DFT results

PBE+D3(BJ) run on InAs (P4/nmm) finished: ρ = 6.742 g/cm3, mean nearest-neighbor separation = 2.802 Å, lattice parameter a = 4.610 Å, length of lattice vector c = 4.398 Å, average distance from the As site to its 4 nearest neighbors = 2.802 Å; vs observed: InAs (F-43m): density 5.67 g/cm³
PBEsol+SOC run on YN (yttrium nitride) (Fm-3m), same cell size and shape as ScN (remark: doubtful) finished: DOS within ~0.2 eV of E_F = 0.047 states/eV per atom
PBE run on FeSe (iron selenide) (Fm-3m) (remark: not the ground state) finished: ρ = 6.534 g/cm3, mean nearest-neighbor separation = 2.578 Å, lattice parameter a = 5.156 Å, smallest separation between any iron atom and another atom = 2.578 Å; vs observed: FeSe (P4/nmm): density 6.7 g/cm³ (300 K)
PBEsol run on WMoSi4 (tungsten molybdenum silicide) (C2/m), -1.5% [001] uniaxial strain finished: lattice parameter a = 8.447 Å, unit-cell edge length b = 3.211 Å, length of lattice vector c = 6.300 Å, ρ = 8.214 g/cm3, mean nearest-neighbor separation = 2.593 Å, shortest bond length from Mo to its first coordination sphere = 2.593 Å
PBEsol run on Pb2SnHfO6 (R3m) finished: calculated lowest direct bandgap = 2.882 eV
PET-MAD-S 1.6 (machine-learned potential) run on Cs4ClBr3 (Cmmm) finished: bulk elastic modulus = 14 GPa
PBEsol run on In2GaSb3 (Imm2) finished: Debye temperature derived from elastic moduli = 211.4 K
WC run on MgZn5O6 (magnesium zinc oxide) (P-3m1), -3% [11-20] uniaxial strain finished: electron effective mass = 0.23 m_e